DFT results

[r2SCAN] AuSe4Y5 (space group #87): absorptive part of the interband relative permittivity at 3 eV = 4.5, absorptive part of the interband relative permittivity at 5 eV = 5.7
[r²SCAN+U] CoGd2MgO6 (space group #148): maximum integrated spin magnetization within an atomic sphere = 6.86 μB
[r2SCAN] CrNiPd3 (space group #15): net magnetic moment μ = 0.00 μB/atom
[r2SCAN] Ag2AlF6 (space group P21/c): DOS at the Fermi level = 0.19 per eV per atom